{"formula": "trigonal Zn2CoMn9N12", "sg": "#164", "case": "(10-12) surface", "xc": "DFT-r2SCAN", "surface energy per unit area [J m⁻²]": 1.41}
{"formula": "orthorhombic NdBO3", "sg": "#62", "xc": "DFT-r2SCAN", "ω_max(Γ) without LO-TO splitting [1/cm]": 1405, "position of the strongest Raman peak above 50 cm⁻¹ [1/cm]": 190, "Raman efficiency of the most intense line above 50 cm⁻¹ [10⁻⁹ per cm and steradian]": 40.7, "strongest-peak-to-total Raman area ratio A_peak/A_total [%]": 15, "differential Raman cross-section per unit volume summed over all non-LO lines above 50 cm⁻¹ [10⁻⁹ per cm and steradian]": 279.3}
{"formula": "Zn2IBr5", "sg": "C2", "xc": "r2SCANh", "calculated smallest direct gap [eV]": 3.18, "calculated electronic band gap Eg with SOC included [eV]": 2.93, "theoretical density [g/cm^3]": 3.90, "formation energy with respect to competing phases [meV atom⁻¹]": 13}
{"formula": "orthorhombic HgGaAsS", "sg": "#31", "xc": "r2SCAN+rVV10", "theoretical density [g/cm^3]": 6.58, "cohesive energy (E_coh) [eV atom⁻¹]": 2.84}
{"formula": "orthorhombic TlAl3As4", "sg": "#31", "xc": "DFT-HSE06", "calculated smallest direct gap [eV]": 1.60}
{"formula": "tetragonal MgAs2P2", "sg": "#92", "case": "temperature: 900, bands: hse06, carriers: electrons, doping: 19", "xc": "r2SCAN's bands fitted to HSE06's (with spin-orbit coupling)", "SOC-included HSE06 gap of the input bands [eV]": 1.89}
{"formula": "orthorhombic BaBiO2I", "sg": "#63", "xc": "r2SCAN with the gap of HSE06, with independent particles", "film extinction coefficient at 193 nm": 1.44, "film n at 193 nm": 2.65}
{"formula": "cubic Li3Hg", "sg": "#221", "case": "(221) surface", "xc": "DFT-r2SCAN", "vacuum work function [eV]": 2.99}
{"formula": "orthorhombic K2LiCoH6", "sg": "#58", "xc": "r2SCAN+rVV10", "compression modulus [GPa]": 25}
{"formula": "Tb4FeCr3O12", "sg": "P-1", "case": "(010) surface", "xc": "r2SCAN+rVV10", "surface energy per unit area [J m⁻²]": 1.94}
{"formula": "trigonal RhIrWO6", "sg": "#150", "xc": "r2SCAN+U", "magnetic moment per atom [Bohr magnetons per atom]": 0.00}
{"formula": "rhombohedral Ag4Co3IrO8", "sg": "#166", "case": "temperature: 300, grain: 50", "xc": "Boltzmann equation in PET-MAD, on a structure that the potential relaxed and DFT didn't", "mean lattice thermal conductivity κL at 300 K (BTE, machine learning potential) [W/m-K]": 24.29, "lattice thermal conductivity along the most conductive direction at 300 K from the Boltzmann transport equation with a machine-learned potential [W/m-K]": 25.69, "smallest principal value of the MLIP-based BTE lattice thermal conductivity tensor at 300 K [W/m-K]": 21.51, "κL,max/κL,min at 300 K (MLIP, BTE)": 1.19, "mean phonon thermal conductivity κph at 300 K for isotopically pure material (Boltzmann transport, machine-learned force field) [W/m-K]": 24.80, "average phonon linewidth-to-frequency ratio at 300 K from the Boltzmann transport equation with a machine-learned interatomic potential [%]": 0.56}
{"formula": "rhombohedral Ca2N", "sg": "#166", "xc": "DFT-r2SCAN", "magnetic moment per atom [Bohr magnetons per atom]": 0.00}
{"formula": "monoclinic Cs3AlO3", "sg": "#12", "xc": "DFT-HSE06", "calculated smallest direct gap [eV]": 4.30}
{"formula": "monoclinic Zn3Te2Se", "sg": "#9", "xc": "strained cells' levels (r2SCAN, without spin-orbit coupling)", "deformation potential constant E1 for electrons [eV]": 6.9}
{"formula": "VO2F", "sg": "Pmm2", "xc": "r2SCAN+U", "compression modulus [GPa]": 45}